DFT results

monoclinic GeSi4 [Cm, #8], magnesium substituting for silicon (site 6 of 8), sublattice concentration 1/24 by LDA => calculated widest gap near the Fermi level 0.254 eV, calculated gap between filled and empty levels 0.000 eV [experimental value: Si0.8Ge0.2 (alloy, amorphous): optical gap = 1.62 eV (film, hydrogenated (a-Si1-xGex:H), glow discharge)]
cubic Ba3Sr intermetallic [Fm-3m, #225] by PBEsol => density of states within about 0.4 eV of the Fermi level 1.428 states/eV per atom
monoclinic InAl2AsBi2 (010) surface [Cm, #8], slab thickness = 8.9 Å by PBE => surface energy 0.34 J/m²
cubic perovskite calcium zirconium trioxide, niobium substituting for zirconium, 12.5% Nb doping by PW91 (remark: doubtful) => net spin moment of the cell 0.332 μB, largest spin moment on one atom 0.157 μB